amorphous InGaZnO4 generated with a cooling rate of 270 K/ps, O atom (bonded to 1 In and 3 Zn; 3.37 Å from the defect) at interstitial H (charge -1; as H on metal; nearest metals Zn at 1.7 Å, In at 1.8 Å, Ga at 2.5 Å, Zn at 3.3 Å and Zn at 3.3 Å) by DFT-r2SCAN (remark: not checked against measurements; a learned potential made the glass; usually not the lowest form at this charge; without the cell's charged background, about 0.2 eV higher per unit of positive charge; with the core hole its sign may differ) -> initial-state O 1s core-level shift (CLS) from the mean O binding energy in the defect-free film 0.00 eV, initial-state chemical shift of the O 1s XPS binding energy from the same atom's defect-free value 0.05 eV
amorphous 5:1:3 indium-gallium-zinc oxide, O atom (neighbours Ga at 1.87 Å (which has 5 O), In at 2.06 Å (5 O), In at 2.12 Å (5 O); 2.68 Å from the defect) at an O vacancy holding two H (charge 0; as two H on metals; the missing O was bonded to 3 In and 1 Zn; nearest metals In at 1.9 Å, In at 2.5 Å, In at 2.5 Å, Zn at 2.6 Å and In at 3.6 Å) by DFT-r2SCAN (remark: not checked against measurements; a learned potential made the glass; with the core hole its sign may differ) -> initial-state O 1s core-level shift (CLS) from the mean O binding energy in the defect-free film -0.97 eV, initial-state chemical shift of the O 1s XPS binding energy from the same atom's defect-free value -0.74 eV
amorphous In2O3 (a-In2O3), O atom (bonded to 4 In; to 3 In without the defect; 3.33 Å from the defect) at an O vacancy (charge 0; the missing O was bonded to 3 In; nearest metals In at 1.8 Å, In at 1.8 Å, In at 2.5 Å, In at 3.4 Å and In at 3.7 Å) by DFT-r2SCAN (remark: not checked against measurements; a learned potential made the glass; with the core hole its sign may differ) -> initial-state O 1s core-level shift (CLS) from the mean O binding energy in the defect-free film -0.15 eV, initial-state chemical shift of the O 1s XPS binding energy from the same atom's defect-free value 0.00 eV
a-InZnO (In:Zn = 1:3), O atom (bonded to 4 Zn; 3.17 Å from the defect) at interstitial H (charge -1; as a hydroxyl; nearest metals In at 2.3 Å, Zn at 2.4 Å, Zn at 2.6 Å, In at 2.7 Å and Zn at 2.7 Å) by DFT-r2SCAN (remark: not checked against measurements; a learned potential made the glass; it may ionize in a larger cell; metals trap two of the electrons, and in HSE06 such forms are almost never as stable as charge +1; without the cell's charged background, about 0.2 eV higher per unit of positive charge; with the core hole its sign may differ) -> initial-state O 1s core-level shift (CLS) from the mean O binding energy in the defect-free film 0.59 eV, initial-state chemical shift of the O 1s XPS binding energy from the same atom's defect-free value 0.18 eV
amorphous 1:1:4 indium-gallium-zinc oxide, O atom (bonded to 2 In and 1 Zn; 2.78 Å from the defect) at an O vacancy holding one H (charge +1; as H on metal; the missing O was bonded to 1 In, 1 Ga and 2 Zn; nearest metals Ga at 1.9 Å, Zn at 2.0 Å, In at 2.5 Å, Zn at 2.6 Å and Zn at 3.3 Å) by DFT-r2SCAN (remark: not checked against measurements; a learned potential made the glass; without the cell's charged background, about 0.2 eV higher per unit of positive charge; with the core hole its sign may differ) -> initial-state O 1s core-level shift (CLS) from the mean O binding energy in the defect-free film -0.44 eV, initial-state chemical shift of the O 1s XPS binding energy from the same atom's defect-free value 0.29 eV
amorphous 2:1:1 indium-gallium-zinc oxide, O atom (bonded to 1 In, 1 Ga and 2 Zn; 3.24 Å from the defect) at interstitial H (charge -1; as a hydroxyl; nearest metals Zn at 2.5 Å, Zn at 2.6 Å, In at 2.6 Å, In at 2.8 Å and Ga at 2.8 Å) by DFT-r2SCAN (remark: not checked against measurements; a learned potential made the glass; metals trap two of the electrons, and in HSE06 such forms are almost never as stable as charge +1; includes a lasting rearrangement of the glass; without the cell's charged background, about 0.2 eV higher per unit of positive charge; with the core hole its sign may differ) -> initial-state O 1s core-level shift (CLS) from the mean O binding energy in the defect-free film 0.04 eV, initial-state chemical shift of the O 1s XPS binding energy from the same atom's defect-free value -0.09 eV
amorphous 1:3:6 indium-gallium-zinc oxide, O atom (bonded to 1 In, 1 Ga and 2 Zn; 3.47 Å from the defect) at an O vacancy (charge 0; the missing O was bonded to 2 In, 1 Ga and 1 Zn; nearest metals Zn at 1.8 Å, In at 1.8 Å, Ga at 2.3 Å, In at 2.6 Å and Zn at 3.3 Å) by DFT-r2SCAN (remark: not checked against measurements; a learned potential made the glass; it may ionize in a larger cell; with the core hole its sign may differ) -> initial-state O 1s core-level shift (CLS) from the mean O binding energy in the defect-free film 0.00 eV, initial-state chemical shift of the O 1s XPS binding energy from the same atom's defect-free value 0.16 eV
amorphous In-Ga-Zn oxide (In:Ga:Zn = 1:3:2), O atom (bonded to 2 Ga and 1 Zn; 3.86 Å from the defect) at an O vacancy holding one H (charge -1; as H on metal; the missing O was bonded to 1 In and 2 Ga; nearest metals Ga at 1.5 Å, Ga at 1.7 Å, In at 2.7 Å, Zn at 3.1 Å and In at 3.5 Å) by DFT-r2SCAN (remark: not checked against measurements; a learned potential made the glass; metals trap two of the electrons, and in HSE06 such forms are almost never as stable as charge +1; without the cell's charged background, about 0.2 eV higher per unit of positive charge; with the core hole its sign may differ) -> initial-state O 1s core-level shift (CLS) from the mean O binding energy in the defect-free film -0.47 eV, initial-state chemical shift of the O 1s XPS binding energy from the same atom's defect-free value -0.23 eV
amorphous 3:1:2 indium-gallium-zinc oxide, O atom (bonded to 3 In and 1 Zn; 3.78 Å from the defect) at an O vacancy holding two H (charge +2; as one H on metal and a hydroxyl; the missing O was bonded to 2 In and 1 Ga; nearest metals Ga at 1.8 Å, In at 2.2 Å, In at 2.4 Å, Ga at 3.4 Å and Zn at 3.5 Å) by DFT-r2SCAN (remark: not checked against measurements; a learned potential made the glass; without the cell's charged background, about 0.2 eV higher per unit of positive charge; with the core hole its sign may differ) -> initial-state O 1s core-level shift (CLS) from the mean O binding energy in the defect-free film 0.38 eV, initial-state chemical shift of the O 1s XPS binding energy from the same atom's defect-free value 0.00 eV
a-InGaO (In:Ga = 1:1), O atom (bonded to 2 In and 1 Ga; 3.43 Å from the defect) at interstitial H (charge +1; as a hydroxyl; nearest metals In at 2.7 Å, In at 2.7 Å, In at 2.9 Å, Ga at 2.9 Å and In at 3.0 Å) by DFT-r2SCAN (remark: not checked against measurements; a learned potential made the glass; without the cell's charged background, about 0.2 eV higher per unit of positive charge; with the core hole its sign may differ) -> initial-state O 1s core-level shift (CLS) from the mean O binding energy in the defect-free film -0.12 eV, initial-state chemical shift of the O 1s XPS binding energy from the same atom's defect-free value -0.01 eV
amorphous 2:3:1 indium-gallium-zinc oxide, O atom (bonded to 1 In, 2 Ga and 1 Zn; 3.17 Å from the defect) at interstitial H (charge -1; as a hydroxyl; nearest metals Zn at 2.5 Å, Ga at 2.5 Å, Ga at 2.6 Å, Ga at 2.8 Å and Ga at 3.2 Å) by DFT-r2SCAN (remark: not checked against measurements; a learned potential made the glass; metals trap two of the electrons, and in HSE06 such forms are almost never as stable as charge +1; without the cell's charged background, about 0.2 eV higher per unit of positive charge; with the core hole its sign may differ) -> initial-state O 1s core-level shift (CLS) from the mean O binding energy in the defect-free film 0.48 eV, initial-state chemical shift of the O 1s XPS binding energy from the same atom's defect-free value 0.29 eV
amorphous 5:1:6 indium-gallium-zinc oxide, O atom (bonded to 1 In, 1 Ga and 2 Zn; 2.64 Å from the defect) at an O vacancy holding one H (charge -1; as H on metal; the missing O was bonded to 1 In, 1 Ga and 2 Zn; nearest metals Zn at 1.9 Å, Ga at 1.9 Å, In at 2.2 Å, Zn at 2.3 Å and Zn at 3.4 Å) by DFT-r2SCAN (remark: not checked against measurements; a learned potential made the glass; it may ionize in a larger cell; metals trap two of the electrons, and in HSE06 such forms are almost never as stable as charge +1; without the cell's charged background, about 0.2 eV higher per unit of positive charge; with the core hole its sign may differ) -> initial-state O 1s core-level shift (CLS) from the mean O binding energy in the defect-free film 0.05 eV, initial-state chemical shift of the O 1s XPS binding energy from the same atom's defect-free value 0.04 eV
amorphous In-Ga-Zn oxide (In:Ga:Zn = 4:2:3), O atom (bonded to 1 In, 1 Ga and 1 Zn; 3.57 Å from the defect) at interstitial H (charge -1; as a hydroxyl; nearest metals Ga at 2.3 Å, Zn at 2.5 Å, Zn at 2.5 Å, Zn at 2.5 Å and Ga at 2.6 Å) by DFT-r2SCAN (remark: not checked against measurements; a learned potential made the glass; it may ionize in a larger cell; metals trap two of the electrons, and in HSE06 such forms are almost never as stable as charge +1; without the cell's charged background, about 0.2 eV higher per unit of positive charge; with the core hole its sign may differ) -> initial-state O 1s core-level shift (CLS) from the mean O binding energy in the defect-free film -0.56 eV, initial-state chemical shift of the O 1s XPS binding energy from the same atom's defect-free value -0.09 eV
a-InZnO (In:Zn = 1:5), O atom (bonded to 1 In and 3 Zn; 2.25 Å from the defect) at interstitial H (charge +1; as a hydroxyl; nearest metals Zn at 2.4 Å, Zn at 2.4 Å, Zn at 2.6 Å, Zn at 2.7 Å and Zn at 2.7 Å) by DFT-r2SCAN (remark: not checked against measurements; a learned potential made the glass; without the cell's charged background, about 0.2 eV higher per unit of positive charge; with the core hole its sign may differ) -> initial-state O 1s core-level shift (CLS) from the mean O binding energy in the defect-free film 0.12 eV, initial-state chemical shift of the O 1s XPS binding energy from the same atom's defect-free value 0.23 eV
a-GaZnO (Ga:Zn = 1:2), O atom (bonded to 2 Ga and 2 Zn; 2.80 Å from the defect) at interstitial H (charge +1; as a hydroxyl; nearest metals Zn at 2.3 Å, Ga at 2.4 Å, Ga at 2.8 Å, Zn at 3.0 Å and Zn at 3.1 Å) by DFT-r2SCAN (remark: not checked against measurements; a learned potential made the glass; includes a lasting rearrangement of the glass; without the cell's charged background, about 0.2 eV higher per unit of positive charge; with the core hole its sign may differ) -> initial-state O 1s core-level shift (CLS) from the mean O binding energy in the defect-free film 0.68 eV, initial-state chemical shift of the O 1s XPS binding energy from the same atom's defect-free value 0.04 eV
amorphous Ga-Zn oxide (Ga:Zn = 2:1), O atom (bonded to 3 Zn; to 1 Ga and 3 Zn without the defect; 2.40 Å from the defect) at an O vacancy (charge +2; the missing O was bonded to 2 Ga and 2 Zn; nearest metals Ga at 1.8 Å, Zn at 2.3 Å, Zn at 2.6 Å, Ga at 2.6 Å and Zn at 3.0 Å) by DFT-r2SCAN (remark: not checked against measurements; a learned potential made the glass; includes a lasting rearrangement of the glass; without the cell's charged background, about 0.2 eV higher per unit of positive charge; with the core hole its sign may differ) -> initial-state O 1s core-level shift (CLS) from the mean O binding energy in the defect-free film -0.89 eV, initial-state chemical shift of the O 1s XPS binding energy from the same atom's defect-free value -0.27 eV
amorphous 4:1:1 indium-gallium-zinc oxide, O atom (of a hydroxyl; neighbours Ga at 2.00 Å (which has 6 O), In at 2.18 Å (6 O), In at 2.51 Å (6 O); H at 0.993 Å; 0.99 Å from the defect) at interstitial H (charge +1; as a hydroxyl; nearest metals Ga at 2.4 Å, In at 2.6 Å, In at 2.6 Å, In at 2.9 Å and Ga at 3.2 Å) by DFT-r2SCAN (remark: not checked against measurements; a learned potential made the glass; without the cell's charged background, about 0.2 eV higher per unit of positive charge; with the core hole its sign may differ) -> initial-state O 1s core-level shift (CLS) from the mean O binding energy in the defect-free film 0.75 eV, initial-state chemical shift of the O 1s XPS binding energy from the same atom's defect-free value 1.21 eV
amorphous 2:1:3 indium-gallium-zinc oxide, O atom (bonded to 1 In and 3 Zn; 2.61 Å from the defect) at an O vacancy holding two H (charge 0; as two H on metals; the missing O was bonded to 1 In, 1 Ga and 2 Zn; nearest metals Ga at 1.9 Å, Zn at 2.1 Å, Zn at 2.1 Å, In at 2.4 Å and Zn at 3.3 Å) by DFT-r2SCAN (remark: not checked against measurements; a learned potential made the glass; with the core hole its sign may differ) -> initial-state O 1s core-level shift (CLS) from the mean O binding energy in the defect-free film -0.15 eV, initial-state chemical shift of the O 1s XPS binding energy from the same atom's defect-free value -0.14 eV
amorphous 10:1:1 indium-gallium-zinc oxide, O atom (bonded to 3 In and 1 Zn; 3.89 Å from the defect) at an O vacancy holding two H (charge +2; as one H on metal and a hydroxyl; the missing O was bonded to 3 In and 1 Zn; nearest metals In at 1.9 Å, In at 2.3 Å, Zn at 2.6 Å, In at 2.8 Å and In at 3.4 Å) by DFT-r2SCAN (remark: not checked against measurements; a learned potential made the glass; without the cell's charged background, about 0.2 eV higher per unit of positive charge; with the core hole its sign may differ) -> initial-state O 1s core-level shift (CLS) from the mean O binding energy in the defect-free film -0.36 eV, initial-state chemical shift of the O 1s XPS binding energy from the same atom's defect-free value 0.04 eV
a-InGaO (In:Ga = 1:5), O atom (bonded to 1 In and 2 Ga; 3.98 Å from the defect) at an O vacancy (charge 0; the missing O was bonded to 1 In and 3 Ga; nearest metals Ga at 1.3 Å, In at 2.2 Å, Ga at 2.4 Å, Ga at 3.0 Å and In at 3.5 Å) by DFT-r2SCAN (remark: not checked against measurements; a learned potential made the glass; with the core hole its sign may differ) -> initial-state O 1s core-level shift (CLS) from the mean O binding energy in the defect-free film -0.25 eV, initial-state chemical shift of the O 1s XPS binding energy from the same atom's defect-free value -0.23 eV
a-InZnO (In:Zn = 5:1), O atom (bonded to 4 In; 2.89 Å from the defect) at interstitial H (charge +1; as a hydroxyl; nearest metals In at 2.4 Å, In at 2.5 Å, In at 2.6 Å, In at 2.8 Å and In at 3.3 Å) by DFT-r2SCAN (remark: not checked against measurements; a learned potential made the glass; without the cell's charged background, about 0.2 eV higher per unit of positive charge; with the core hole its sign may differ) -> initial-state O 1s core-level shift (CLS) from the mean O binding energy in the defect-free film 0.57 eV, initial-state chemical shift of the O 1s XPS binding energy from the same atom's defect-free value -0.06 eV
amorphous 2:1:2 indium-gallium-zinc oxide, O atom (bonded to 2 In and 1 Ga; to 2 In, 1 Ga and 1 Zn without the defect; 2.61 Å from the defect) at an O vacancy (charge 0; the missing O was bonded to 1 In, 1 Ga and 1 Zn; nearest metals Zn at 1.7 Å, In at 1.8 Å, Ga at 2.4 Å, Zn at 2.9 Å and In at 3.2 Å) by DFT-r2SCAN (remark: not checked against measurements; a learned potential made the glass; with the core hole its sign may differ) -> initial-state O 1s core-level shift (CLS) from the mean O binding energy in the defect-free film -0.03 eV, initial-state chemical shift of the O 1s XPS binding energy from the same atom's defect-free value 0.36 eV
amorphous In-Ga-Zn oxide (In:Ga:Zn = 2:2:1), O atom (bonded to 1 In, 2 Ga and 1 Zn; 2.84 Å from the defect) at interstitial H (charge +1; as a hydroxyl; nearest metals Zn at 2.4 Å, In at 2.4 Å, Zn at 2.6 Å, Ga at 2.7 Å and Zn at 2.9 Å) by DFT-r2SCAN (remark: not checked against measurements; a learned potential made the glass; without the cell's charged background, about 0.2 eV higher per unit of positive charge; with the core hole its sign may differ) -> initial-state O 1s core-level shift (CLS) from the mean O binding energy in the defect-free film -0.43 eV, initial-state chemical shift of the O 1s XPS binding energy from the same atom's defect-free value -0.03 eV
amorphous 3:1:1 indium-gallium-zinc oxide, O atom (bonded to 1 In, 2 Ga and 1 Zn; 3.20 Å from the defect) at an O vacancy holding two H (charge +2; as one H on metal and a hydroxyl; the missing O was bonded to 3 In and 1 Ga; nearest metals Ga at 1.7 Å, In at 2.3 Å, In at 2.6 Å, In at 2.9 Å and In at 3.3 Å) by DFT-r2SCAN (remark: not checked against measurements; a learned potential made the glass; without the cell's charged background, about 0.2 eV higher per unit of positive charge; with the core hole its sign may differ) -> initial-state O 1s core-level shift (CLS) from the mean O binding energy in the defect-free film 0.82 eV, initial-state chemical shift of the O 1s XPS binding energy from the same atom's defect-free value -0.12 eV
amorphous Ga2O3, O atom (bonded to 4 Ga; 2.69 Å from the defect) at an O vacancy (charge 0; the missing O was bonded to 3 Ga; nearest metals Ga at 1.5 Å, Ga at 1.7 Å, Ga at 2.0 Å, Ga at 2.8 Å and Ga at 3.1 Å) by DFT-r2SCAN (remark: not checked against measurements; a learned potential made the glass; with the core hole its sign may differ) -> initial-state O 1s core-level shift (CLS) from the mean O binding energy in the defect-free film -0.35 eV, initial-state chemical shift of the O 1s XPS binding energy from the same atom's defect-free value -0.20 eV
amorphous HfO2/amorphous Al2O3 heterostructure, model's only O atom bonded to two Al and two Hf in the amorphous Al2O3 in a stack by PBEsol on HSE06 geometries (remark: atoms' shifts narrowly missed their lab check; one small model of the interface; the band offset between the layers probably has the wrong sign) -> initial-state ΔE_B(O 1s) relative to the mean E_B inside amorphous HfO2 0.06 eV